DFT results

Ru self-adatom on Ru(0001) with 25 at.% Zn in the outermost layer
functional: DFT-PBEsol
remark: the added element's arrangement is assumed
d_min(adatom–Ru) at the saddle point of the lowest-energy hopping path: 2.19 Å
transition-state height above the clean surface's topmost atom, for the lowest-barrier hop: 1.51 Å
q_Bader(TS), lowest-barrier hop: -0.09 e
magnitude of the adatom's Hirshfeld spin moment at the transition state of the lowest-barrier hop: 0.00 μB